ScNiGa$_{2}$ contact to gallium nitride (10$\bar{1}$0) | r2SCAN with HSE06 band edges (remark: this method failed its lab check) | φ$_{Bn}$ 1.06 eV | φ$_{Bp}$ 2.09 eV